PBEsol predicts that ZrNb2N3 (space group P-3m1) has a density of 8.107 g/cm³, a mean distance to the nearest neighbour of 2.208 Å, a lattice constant a of 3.139 Å, a lattice constant c of 7.656 Å and a mean distance from the Zr site to its 6 nearest neighbours of 2.253 Å.

PBEsol gives Hg3B2Ge3C2 (space group P-6m2) a density of 8.857 g/cm³, a mean distance to the nearest neighbour of 2.189 Å and a lattice constant a of 3.550 Å.

r2SCAN gives sodium orthovanadate (space group I-42m) a density of 2.593 g/cm³, a mean distance to the nearest neighbour of 1.933 Å, a lattice constant a of 4.987 Å, a lattice constant c of 9.470 Å and a mean distance from the Na site to its 4 nearest neighbours of 2.292 Å. When Na3VO4 (cubic) is measured, the density is 2.722 g/cm³.

PBE gives ScCuO2 (space group P3m1) a density of 4.871 g/cm³, a mean distance to the nearest neighbour of 2.024 Å, a lattice constant a of 3.202 Å, a lattice constant c of 5.393 Å and a mean distance from the O site to its first shell of neighbours of 2.103 Å.